Calculations on a surface Zn atom (bonded to 3 O, and to C and Zn of the adsorbate; 1.4 Å below the adsorbate-free surface's top heavy atom) beside intact adsorbed ZnEt2 on bare a-InGaZnO$_{4}$ (coverage 0.86 per nm²) with PBEsol ΔSCF on r2SCAN+rVV10 geometries (remark: its lab check passed, but had no case like this; one small patch, and a learned potential made the glass; at best metastable, as a reacted form is lower) yield a Zn 2p3/2 binding energy shift relative to the substrate peak of 0.25 eV.